Simulation summary

With r²SCAN, we obtain for In5NAs2Sb2 in Cm an average DOS within approximately ±0.4 eV of the Fermi level of 0.104 states/eV per atom.

Calculations on a cubic Ni$_6$BSn$_2$(1 1 1) slab in Fm-3m (17.4 Å thick) with r²SCAN+rVV10 yield a surface energy per unit area of 1.65 J/m².

With BEEF-vdW, we obtain for orthorhombic SnGe$_2$ in Pmm2 an average DOS within approximately ±0.4 eV of the Fermi level of 0.085 states/eV per atom.

Calculations on a monoclinic PdPt$_4$Fe$_5$(1 1 0) slab in P2/m (9.2 Å thick) with vdW-DF yield a magnetic moment of 1.69 Bohr magnetons per atom.

Calculations on the (010) surface of Ca6S5 in C2/m (11.9 Å film) with WC yield an E$_{vac}$ − E$_{CBM}$ of 2.54 eV.

With GGA-PBEsol, we obtain for a (100) slab of CdCsAs (slab thickness of about 9 Å, indexed in the ordered cell, As atoms nearest the surface replaced with P) a computed direct gap E$_g$,dir of 0.542 eV.

Calculations on monoclinic Ni$_5$CuAg$_2$Ru$_4$ in Cm with PET-OMat-S (machine-learned potential) yield an atomic volume of 13.2 A^3/atom.

Calculations on a trigonal Ni$_2$IrSb$_6$(11-20) slab in P-31m (13.3 Å thick) with GGA-PBEsol yield an average DOS within approximately ±0.2 eV of the Fermi level of 0.461 states/eV per atom.